formula & space group & case & theory & result \\
\hline
Hg2 Li1 O4 Sc1 & C2/m & - & HSE06 & computed direct gap Eg^dir 3.83 eV \\
B1 Co3 Mg1 Si1 & P-62m & no spin & r²SCAN & G-modulus 122 GPa; Young's modulus 307 GPa \\
Cu1 Si1 Zr1 & Pnma & - & r2SCAN+rVV10 & computed energy gap 0.00 eV \\
Ba4 Pd3 Si5 & P-6m2 & - & r²SCAN & net transport spin polarization along the majority-spin direction 0.0 %; min. plasma freq. over all directions 1.08 eV; maximum directional plasma frequency ωp,max 2.50 eV; product of bulk resistivity and electron mean free path 30.2 10⁻¹⁶ Ω m²; ρλ figure of merit along the optimum axis 23.7 10⁻¹⁶ Ω m²; highest ρλ among the transport axes 66.8 10⁻¹⁶ Ω m² \\